When a lone W adatom on the Mg-alloyed Al(111) surface, with Mg in 25% of top-layer sites is calculated with transition-state theory on RPBE (remark: not checked against measurements; the adatom is metastable, as it's lower once it enters or rearranges the surface; functionals disagree on its spin; the added element's arrangement is assumed; the prefactor is assumed, and may be tenfold off; only a scale, as the barrier is under 3 kT), the rate constant k_ex(400 °C) per path for exchange with a surface atom is 1.2e+12 s⁻¹.
We ran transition-state theory on r2SCAN+rVV10 on one Mn adatom on the Cu(110) surface biaxially compressed by 1.5% (remark: not checked against measurements; the prefactor is assumed, and may be tenfold off) and found that its rate constant k_ex(25 °C) per path for exchange with a surface atom is 3.7e+08 s⁻¹, its rate constant k_ex(100 °C) per path for exchange with a surface atom is 2.1e+09 s⁻¹, its rate constant k_ex(250 °C) per path for exchange with a surface atom is 1.5e+10 s⁻¹ and its rate constant k_ex(400 °C) per path for exchange with a surface atom is 4.4e+10 s⁻¹.
We ran transition-state theory on r2SCAN+rVV10 on a single Nb atom adsorbed on Ag(100) (remark: this method missed its lab check on barriers; the prefactor is assumed, and may be tenfold off) and found that its rate constant k_ex(25 °C) per path for exchange with a surface atom is 790 s⁻¹, its rate constant k_ex(100 °C) per path for exchange with a surface atom is 65000 s⁻¹, its rate constant k_ex(250 °C) per path for exchange with a surface atom is 1e+07 s⁻¹ and its rate constant k_ex(400 °C) per path for exchange with a surface atom is 1.6e+08 s⁻¹.
We ran transition-state theory on RPBE with r2SCAN+rVV10's prefactor on a single Pt atom adsorbed on W(100) (remark: the same calculation in r2SCAN+rVV10 missed its lab check on barriers; the prefactor is assumed, and may be tenfold off) and found that its rate constant k_ex(25 °C) per path for exchange with a surface atom is 5.6e-10 s⁻¹, its rate constant k_ex(100 °C) per path for exchange with a surface atom is 1.1e-05 s⁻¹, its rate constant k_ex(250 °C) per path for exchange with a surface atom is 0.93 s⁻¹ and its rate constant k_ex(400 °C) per path for exchange with a surface atom is 490 s⁻¹.
When a single Hf atom adsorbed on Au(111) is calculated with transition-state theory on RPBE with r2SCAN+rVV10's prefactor (remark: the same calculation in r2SCAN+rVV10 missed its lab check on barriers; the adatom is metastable, as it's lower once it enters or rearranges the surface; the prefactor is assumed, and may be tenfold off; only a scale, as the barrier is under 3 kT), the rate constant k_ex(25 °C) per path for exchange with a surface atom is 3.1e+11 s⁻¹, the rate constant k_ex(100 °C) per path for exchange with a surface atom is 4.9e+11 s⁻¹, the rate constant k_ex(250 °C) per path for exchange with a surface atom is 8e+11 s⁻¹ and the rate constant k_ex(400 °C) per path for exchange with a surface atom is 1.1e+12 s⁻¹.
We ran transition-state theory on RPBE with r2SCAN+rVV10's prefactor on a lone Co adatom on the Ga-alloyed Mo(110) surface, with Ga in 25% of top-layer sites (remark: not checked against measurements; the added element's arrangement is assumed; the prefactor is assumed, and may be tenfold off) and found that its rate constant k_ex(25 °C) per path for exchange with a surface atom is 0.48 s⁻¹, its rate constant k_ex(100 °C) per path for exchange with a surface atom is 160 s⁻¹, its rate constant k_ex(250 °C) per path for exchange with a surface atom is 120000 s⁻¹ and its rate constant k_ex(400 °C) per path for exchange with a surface atom is 4.8e+06 s⁻¹.
When one W adatom on the Pt(111) surface biaxially compressed by 3% is calculated with transition-state theory on r2SCAN+rVV10 (remark: not checked against measurements; the program warned about an electronic state; the prefactor is assumed, and may be tenfold off), the rate constant k_ex(25 °C) per path for exchange with a surface atom is 5.5 s⁻¹, the rate constant k_ex(100 °C) per path for exchange with a surface atom is 1800 s⁻¹, the rate constant k_ex(250 °C) per path for exchange with a surface atom is 1.5e+06 s⁻¹ and the rate constant k_ex(400 °C) per path for exchange with a surface atom is 6.4e+07 s⁻¹.
When an isolated V adatom on Rh(100) is calculated with transition-state theory on r2SCAN+rVV10 (remark: this method missed its lab check on barriers; the program warned about an electronic state; the prefactor is assumed, and may be tenfold off), the rate constant k_ex(25 °C) per path for exchange with a surface atom is 0.0095 s⁻¹, the rate constant k_ex(100 °C) per path for exchange with a surface atom is 8.5 s⁻¹, the rate constant k_ex(250 °C) per path for exchange with a surface atom is 20000 s⁻¹ and the rate constant k_ex(400 °C) per path for exchange with a surface atom is 1.4e+06 s⁻¹.
We ran transition-state theory on RPBE with r2SCAN+rVV10's prefactor on a single Ru adatom on Ta(110) with Ge in a quarter of its top layer (remark: not checked against measurements; a lower route may have been missed; the clean slab's structure differs between functionals; the added element's arrangement is assumed; the prefactor is assumed, and may be tenfold off) and found that its rate constant k_ex(25 °C) per path for exchange with a surface atom is 230000 s⁻¹, its rate constant k_ex(100 °C) per path for exchange with a surface atom is 6.3e+06 s⁻¹, its rate constant k_ex(250 °C) per path for exchange with a surface atom is 2.8e+08 s⁻¹ and its rate constant k_ex(400 °C) per path for exchange with a surface atom is 2.3e+09 s⁻¹.